Simulation summary

Rb2PNO6 in Pm | DFT (PBEsol) | avg. NN distance at the Rb site (12 neighbors): 3.148 Å